First-principles data

Q: What does r2SCAN+rVV10 give for a Si atom (in SiH; bonded to H, and to 3 Rh of the surface) of the adsorbed product of the step SiH2Cl* → SiH2* + Cl* (earlier: SiH2Cl2 dissociates at its bond to Cl) on adsorbate-free Rh(111) (coverage 1.01 per nm²) (remark: the product may have lower forms)?
A: The silicon–hydrogen bond length is 1.49 Å, the min. Si-Rh bond length (to surface) is 2.28 Å, the length of the longest bond from silicon to surface rhodium is 2.29 Å and the height above the topmost non-hydrogen atom of the adsorbate-free surface is 1.7 Å.